Calculated properties

1. single HCl molecule on suspended single-layer h-BN containing a one-ring, six-atom vacancy with 6 singly H-terminated edge atoms, physically adsorbed: HSE06-D3(BJ) on r2SCAN+rVV10 geometries theoretical gap between the highest occupied and lowest unoccupied states at Γ for a sheet supercell of 72 atoms 5.67 eV